DFT-r2SCAN predicts that SrTi2SnO6 in P4/mmm, no. 123 has an enthalpy of formation of -2.9 eV/atom.
DFT (LDA) gives ordered LuIn1.5Ga1.5 in Pmm2, no. 25 (remark: doubtful: it includes the strain energy of another functional's geometry) an enthalpy of formation of -0.4 eV/atom.
MACE-MPA-0 (machine-learned potential) gives EuCd2PSb in P3m1, no. 156 an enthalpy of formation of -0.5 eV/atom.
DFT-PBEsol gives FeCoO2 in P3m1 an enthalpy of formation of -0.7 eV/atom.
revTPSS predicts that LiNbF6 in R-3 (remark: doubtful: it includes the strain energy of another functional's geometry) has an enthalpy of formation of -3.1 eV/atom.
DFT-PBE gives Sc6Mn16Pd7 in Fm-3m, no. 225 an enthalpy of formation of -0.1 eV/atom.
DFT-PBE predicts that LaPd2Si3 in P6/mmm, no. 191 has an enthalpy of formation of -0.6 eV/atom.
LAK predicts that Zr5C2O3 in R-3m, no. 166 (remark: doubtful: it includes the strain energy of another functional's geometry) has an enthalpy of formation of -1.9 eV/atom.
PW91 predicts that ordered PbS0.4Se0.4Te0.2 in Amm2, no. 38 (remark: doubtful: it includes the strain energy of another functional's geometry) has an enthalpy of formation of -0.5 eV/atom.
DFT-PBE gives Fe3Ag3Se4 in Cm, no. 8 (remark: doubtful: it includes the strain energy of another functional's geometry) an enthalpy of formation of 0.1 eV/atom.
DFT-PBEsol gives SrSc2ZrO6 in P4/mmm, no. 123 an enthalpy of formation of -3.0 eV/atom.
PET-MAD-S 1.6 (machine-learned potential) predicts that NbRu2Pt in Fm-3m, no. 225 has an enthalpy of formation of -0.2 eV/atom.
DFT-PBE gives Ag2Cu3NiSn2 in Pm, no. 6 an enthalpy of formation of 0.1 eV/atom.
PET-OMAD-S (machine-learned potential) predicts that Ga3AsSb2 in I-4m2, no. 119 has an enthalpy of formation of -0.2 eV/atom.
DFT (LDA) predicts that LuSi2NbO8 in I-4m2 has an enthalpy of formation of -3.3 eV/atom.
SevenNet-0 (machine-learned potential) predicts that Cd2SbBr in P3m1, no. 156 has an enthalpy of formation of -0.4 eV/atom.